DFT results

Q: What does r2SCAN molecular dynamics give for the recoil ejection of RuO from the surface of O/Ru(10-10) at a coverage of 13.1 atoms/nm² (outward-normal kick to the whole RuO group incl. shared ligands, 8 Ru-Ru, 2 Ru-O and 2 O-Ru bonds to the surface, Ru 1.59 Å below the highest atom, 0.92 nm² cell, 0 K, single trajectory at 10.74 eV recoil)?
A: The highest force resisting detachment of RuO from the surface is 4.85 eV/Å, the RuO displacement along the outward normal at peak force is 0.480 Å, the RuO exit angle relative to the normal as it clears the surface is 43 deg, the tangential translational energy of the RuO fragment as it breaks free of the surface is 0.16 eV, the internal kinetic energy E_kin,int of RuO on clearing the surface is 0.09 eV and the instantaneous kinetic energy of the substrate atoms as the RuO breaks clear is 1.62 eV.